Computed values

With RPBE, we obtain for grain boundary diffusion of P along the Σ5 (310)[001] symmetric tilt grain boundary in fcc Cu (remark: the same calculation in r2SCAN missed its lab check) a migration barrier of the pair of substitutional P and a vacancy on Cu sites (along [001]) of 0.63 eV, a migration barrier of the pair of substitutional P and a vacancy on Cu sites (along [1-30]) of 1.03 eV and a migration barrier of the P interstitial or interstitialcy (along [001]) of 0.50 eV.